formula & case & method & remark & E_TS − E(separately adsorbed products) [eV] \\
\hline
*HCOOH → *CHOH + *O on PF3*-precovered Rh(111), 3.0 PF3* nm⁻² & 1.01 nm² cell & r2SCAN+rVV10//rev-vdW-DF2 & the same calculation in rev-vdW-DF2 missed its lab check on clean surfaces' barriers; an adsorbed state may be short-lived; the barrier may be too high, as the path starts above the reactants' lowest state; the slab's lower magnetic state isn't used & 0.85 \\